Computed values

SnHgNa2Se3S [P1] by PBEsol (remark: doubtful) → mean electronic relative permittivity 5.893, long-wavelength refractive index (mean over directions) 2.428
InHf4B2P [P-6m2] by PBEsol → elastic constant C33 250.5 GPa, elastic constant C44 90.36 GPa, Poisson's ratio (Hill average) 0.271, longitudinal speed of sound in a polycrystal 4.523 km/s, transverse speed of sound in a polycrystal 2.533 km/s, elastic Debye temperature 325.8 K
AuCl [I41/amd], +1.5% biaxial strain in the (001) plane by PBEsol → volume 25.1 Å³ per atom
IF3 [Cmc21], at 1 GPa by r2SCAN+D3(BJ) → computed smallest direct gap 1.898 eV